{"formula": "oxygen interstitial near the heterointerface of an amorphous Al2O3 film on amorphous In3GaZn2O8", "case": "1.4 Å into the amorphous Al2O3 from interface 2, bonded to 1 Al + 2 O at charge +2, bonded to 3 Al + 1 In at charge -2", "xc": "DFT (r2SCAN)", "remark": "one site in one model; a metastable level in HSE06; the glass itself may hold the carrier; includes a wider rearrangement of the stack; the same calculation in HSE06 missed its lab check", "-1/-2 trap level above the valence band edge of amorphous In3GaZn2O8 [eV]": 0.49}
{"formula": "O-deficient site (V_O) with added S close to the a-HfO2/a-In3GaZn2O8 interface", "case": "0.1 Å into the amorphous HfO2 from interface 1", "xc": "hybrid DFT (HSE06)", "remark": "one site in one model; the glass itself may hold the carrier; the defect moves or rebonds away from this site; includes a wider rearrangement of the stack; its depth differs with its charge; this method missed its lab check", "+6/+4 trap level above the valence band edge of amorphous In3GaZn2O8 [eV]": 1.28, "+4/0 trap level above the valence band edge of amorphous In3GaZn2O8 [eV]": 1.67}